At the HSEsol level, a (100) slab of CaRuCoSi2 (I-4m2) (film 8.0 angstroms in thickness) shows a D(E) averaged from about 0.2 eV below to about 0.2 eV above E_F of 0.356 states/eV per atom.
According to PBEsol+SOC, neutral Zn on the Na site in post-perovskite NaZnF3 (Cmcm) (30-atom simulation cell) has a calculated largest gap near E_F of 2.909 eV and a calculated highest occupied to lowest unoccupied eigenvalue gap of 0.000 eV.
At the r²SCAN level, Sb replacing P in Sr4PSe2 (P21/m) (site fraction 1/4) shows a D(E) averaged from about 0.4 eV below to about 0.4 eV above E_F of 0.402 states/eV per atom.
At the HSE level, Pb replacing In in ordered LiIn0.5Al0.5Se2 (I-42m) (site fraction 1/4) shows a calculated highest occupied to lowest unoccupied eigenvalue gap of 0.000 eV.
At the BEEF-vdW level, Lu substituting for Sn in Ta3Sn (Pm-3n) (1 in 8) shows a substitution energy E_sub of 1.36 eV.
According to vdW-DF2, a (100) slab of CeCuOS (P4/nmm) (film 3.8 angstroms in thickness) has an electron affinity of 3.84 eV.
According to r2SCAN+SOC, a (110) slab of TaRu3Al2 (P4/mmm) (film 6.5 angstroms in thickness) has a calculated band gap E_g of 0.00 eV.
At the r²SCAN level, the (110) surface of BaCuMnSe3 (Cmcm) (7.6 Å film) shows a D(E) averaged from about 0.2 eV below to about 0.2 eV above E_F of 0.293 states/eV per atom, a DOS spin polarization near E_F of 98.59 % and a maximum site-projected spin moment of 4.183 Bohr magnetons.
At the r²SCAN level, Ru replacing Cu in cuprite (Cu2O) (site fraction 1/16) shows a length of lattice vector a of 4.272 Å, an average distance from the dopant site to its 2 nearest neighbors of 1.993 Å and a volumetric strain based on volume per atom of 0.975 %.
According to MACE-MPA-0 (machine-learned potential), a (010) slab of HfVO4 (P2/c) (film 10.2 angstroms in thickness) has a specific surface energy of 0.50 J/m^2.
At the DD-RSH-CAM level, Ag replacing Cd in cubic perovskite RbCdF3 (site fraction 1/7) (remark: doubtful: the run may have ended in a false, metastable or unconverged electronic or spin state) shows a calculated largest gap near E_F of 4.626 eV, a calculated highest occupied to lowest unoccupied eigenvalue gap of 0.000 eV and a maximum site-projected spin moment of 0.636 Bohr magnetons.
According to HSE06+D3, a sheet of SrS2O6 (R3) (1 layer thick) has a calculated direct band gap of 7.498 eV.